At the r2SCAN level, La2InGaO6 (C2/m) (remark: doubtful: the cell and its end members may not have kept one structure) shows an energy of mixing from LaInO3 and LaGaO3 in the Imma structure of 14.01 meV/atom.